Simulation summary

Ga5P4As (I-4m2) by AM05 (remark: doubtful: it includes the strain energy of another functional's geometry) => formation energy -0.39 eV per atom
(100) Ag8Ge surface (I4/mmm, #139), 12.9-Å-thick slab by HSE06 hybrid DFT (remark: doubtful: it includes the strain energy of another functional's geometry) => surface energy γ 0.88 J/m2